Simulation summary

Q: What does SevenNet-l3i5 (machine-learned potential) give for MgZrInC (magnesium zirconium indium carbide) (P-6m2) (remark: without LO-TO splitting)?
A: The top zone-centre optical mode is 496 cm⁻¹.

Task: estimate the MACE-MPA-0 (machine-learned potential) result for Al<sub>2</sub>TaNbO<sub>8</sub> (aluminum tantalum niobium oxide) (C2) (remark: doubtful; without LO-TO splitting).
Answer: top zone-centre optical mode 766 cm⁻¹

Task: estimate the MACE-MPA-0 (machine-learned potential) result for MnNiAg2 (P4/mmm) (remark: without LO-TO splitting).
Answer: top zone-centre optical mode 192 cm⁻¹

Task: estimate the MACE-MPA-0 (machine-learned potential) result for SbGaAs<sub>2</sub> (R3m) (remark: without LO-TO splitting).
Answer: top zone-centre optical mode 222 cm⁻¹

Q: What does LDA give for a sheet of Zn<sub>2</sub>NBr (-2% in-plane biaxial strain) (remark: without LO-TO splitting)?
A: The top zone-centre optical mode is 641 cm⁻¹.

Q: What does PET-MAD-S 1.6 (machine-learned potential) give for In<sub>6</sub>AsSb<sub>5</sub> (Cm) (remark: without LO-TO splitting)?
A: The top zone-centre optical mode is 199 cm⁻¹.

Q: What does PET-OMat-S (machine-learned potential) give for Cs<sub>2</sub>TlBiF<sub>6</sub> (cesium thallium bismuth fluoride) (Fm-3m) (remark: without LO-TO splitting)?
A: The top zone-centre optical mode is 440 cm⁻¹.

In the lab, PbSe (Fm-3m) shows a zone-centre TO phonon of 44 cm⁻¹ (NaCl type, 77 K).
Task: estimate the r²SCAN result for B1 PbSe (remark: without LO-TO splitting).
Answer: top zone-centre optical mode 29 cm⁻¹